Calculated properties

| compound | symmetry | method | result | observed |
|---|---|---|---|---|
| α-TeO₂ | P4₁2₁2, #92 | r²SCAN with independent particles and HSE06's gap, at 589 nm | birefringence Δn at 589 nm for a photon energy below the direct gap 0.126; real part of the refractive index at 589 nm (provided the direct gap exceeds the photon energy) 2.29 | - |
| CaGeP2S6 | P21 | r²SCAN+rVV10 | pressure coefficient of the mean refractive index 61.25 10⁻³ per GPa; max. stress optical coefficient (SOC) 51.62 per TPa; largest longitudinal-mode acousto-optic figure of merit 230.62 10⁻¹⁵ s³/kg; maximum n⁷p²/(ρv) for Brillouin scattering 3413 10⁻⁹ m² s/kg | - |
| Zn2SiO4 | I-42m | a calculation of effective masses (r²SCAN on HSE06's structure, without spin-orbit coupling) | ⟨mh*⟩ 2.09 m₀; electron density-of-states effective mass 0.37 m₀; effective electron mass mn* in the direction of lowest mass 0.37 m₀; effective electron mass mn* in the direction of largest mass 0.38 m₀; energy separation to the next conduction band at the CBM 4.23 eV; hole DOS mass 3.31 m₀ | - |
| LiLuHfTe₄ | P2/m, #10 | DFT (r2SCAN) | static dielectric constant 32.2 | - |
| Na2O2 | P-62m | r²SCAN+rVV10 | mass density 2.71 g/cm3; energy relative to competing phases -83 meV per atom; cohesive energy 3.23 eV per atom | density = 2.6 g/cm³ (hexagonal) |
| WMo₂Se₄S₂ | P6̄m2, #187 | r²SCAN+D4 | heat of formation -0.79 eV per atom | - |
| SmNiCoO₄ | P2/m, #10 | a learned potential, on a structure that the potential relaxed and DFT didn't | volume after relaxation with a machine-learning interatomic potential instead of DFT 11.68 A^3/atom; ΔEf with both energy and relaxation from an ML potential instead of DFT -2.041 eV per atom; energy relative to competing phases from a machine-learning potential, on a geometry optimized with the potential but not with DFT 171 meV per atom | - |
| K₂GaAlSi₂ | P6̄m2, #187 | hybrid DFT (HSE06) | calculated minimum vertical gap between the valence and conduction bands 1.05 eV | - |
| CsAlTe₂ | C2/c, #15 | hybrid DFT (HSE06) | calculated bandgap 2.79 eV | - |
| KSbS2 | C2/c | vdW-DF-cx | mass density 3.26 g/cm3 | density = 3.26 g/cm³ (monoclinic, X-ray density) |
| SrHf₂N₃ | P3̄m1, #164 | DFT (PBEsol) | electrical resistivity of a square nanowire 8 nm wide at room temperature 37.7 uOhm cm | - |
| Mg₃CuIn₂ | P4/mmm, #123 | DFT (PBEsol) | smallest principal value of the phonon-limited resistivity tensor at room temperature 6.49 uOhm cm; ratio of the resistivity along the least conductive direction to that along the most conductive 1.25; phonon-limited electrical resistivity at 77 K from the Ziman formula 1.42 uOhm cm; relative temperature coefficient of the electron-phonon resistivity, d(ln ρ)/dT, at room temperature 0.35 % per K; electron mean free time in the Drude model at room temperature 9.6 fs; Drude plasma frequency ωp from PBEsol 8.58 eV | - |